Task: estimate the HSE06 hybrid DFT result for a defect pair of zinc at a substitutional site and boron at a substitutional site in diamond cubic elemental silicon (charge 0, spin 1/2, about Cs symmetry, nucleus: Si with 3 Si at 2.32 to 2.36 Å and 1 Zn at 2.42 Å, with the most spin, mean of 2 alike) (remark: the ground state is unsure; probably depends on the cell's size; the isotropic part lacks core polarization).
Answer: ²⁹Si HFC Axx (principal value of smallest magnitude) -29.7 MHz, ²⁹Si principal hyperfine coupling constant (intermediate in magnitude) -30.8 MHz and silicon-29 hyperfine interaction along the principal axis of strongest coupling -98.8 MHz